{"formula": "MgVO3", "sg": "Cmcm", "case": "-1% uniaxial strain along [001]", "xc": "HSE", "calculated band gap [eV]": 4.08}
{"formula": "In2AlGaTe2Se2", "sg": "P1", "xc": "HSE", "calculated band gap [eV]": 1.04}
{"formula": "monoclinic Pb3GeSSe3", "sg": "No. 8", "xc": "HSE", "calculated band gap [eV]": 0.99}
{"formula": "triclinic H2GaCl5", "sg": "No. 1", "xc": "PET-OMAD-S+D3(BJ) (machine-learned potential)", "shear modulus (Hill average) [GPa]": 5.96, "Young's modulus (Hill average) [GPa]": 13.89, "Poisson's ratio (Hill average)": 0.166}
{"formula": "tetragonal SrAuZn2Ge", "sg": "No. 107", "xc": "OFR2", "density of states within about 0.2 eV of the Fermi level [states/eV per atom]": 0.306}
{"formula": "PdAuNiSn2", "sg": "P3m1", "case": "+0.5% biaxial strain in the (10-10) plane", "xc": "r²SCAN", "lowest optical phonon at the zone centre (negative if imaginary) [cm⁻¹]": 55.99}
{"formula": "rhombohedral ordered Mg0.4Hg0.2Zn0.4Te", "sg": "No. 160", "case": "at 0.5 GPa", "xc": "GGA-PBEsol", "calculated smallest direct gap [eV]": 0.625}
{"formula": "kesterite-type Cu2ZnGeTe4", "case": "-0.5% biaxial strain in the (001) plane", "xc": "GGA-PBEsol", "volume [Å³/atom]": 26.5}
{"formula": "tetragonal MnAg2AuS4", "sg": "No. 121", "case": "+0.5% biaxial strain in the (001) plane", "xc": "GGA-PBEsol", "density of states within about 0.2 eV of the Fermi level [states/eV per atom]": 0.382, "spin polarisation near the Fermi level [%]": 65.75, "largest spin moment on one atom [μB]": 1.986, "energy relative to the unstrained cell [meV/atom]": 0.110, "mean in-plane stress, positive in tension [GPa]": 0.203}
{"formula": "tetragonal InB3P2Sb2", "sg": "No. 115", "xc": "GGA-PBEsol", "bulk modulus [GPa]": 101}
{"formula": "LaInAlSn", "sg": "Pmmm", "xc": "r²SCAN", "Drude plasma energy (mean over directions) [eV]": 6.658, "resistivity times mean free path, ρλ (mean over directions) [10⁻¹⁶ Ω m²]": 10.89}
{"formula": "rhombohedral B2AsSb", "sg": "No. 160", "case": "-1.5% uniaxial strain along [1-100]", "xc": "LDA", "energy relative to the unstrained cell [meV/atom]": 2.930, "uniaxial stress, positive in tension [GPa]": -3.930}